Calculated properties

With transition-state theory on HSE06-D3(BJ)//r2SCAN+rVV10 with a CCSD(T) cluster correction, we obtain for the etch step (*O)2SiF2 + HF(g) + MeOH(g) → (*O)SiF3 + *OH + CH3OH(g) (HF breaking the Si-O back bond, with MeOH as the proton's relay) on α-quartz SiO2(0001) with 9.7 geminal silanols per nm² (1.44 nm² cell) (remark: r2SCAN+rVV10 missed its lab check on barriers; a higher saddle may lie on the way; a lower path may exist; this method's largest rise lies between other states) a log10(k/s⁻¹) for barrier crossing from the adsorbed state at 25 °C of -18.2, a log10(k/s⁻¹) for barrier crossing from the adsorbed state at 250 °C of -5.5 and a log10(k/s⁻¹) for barrier crossing from the adsorbed state at 600 °C of 1.2.